Calculated properties

[DFT-PBEsol] bare amorphous InGaZnO4, band of the rock of CH3 bonded to Al (the higher in wavenumber of 2 such; one mode per cell) at the reacting site after the step AlMe2* → AlMe* + Me* (earlier: AlMe3 monomer dissociates at its bond to Me), 1.2 nm² cell (remark: not checked against measurements; one small patch, and a learned potential made the glass; the product may have lower forms; rough, from few k-points): absolute IR intensity A per cell (E ∥ surface, both directions summed) = 19 km/mol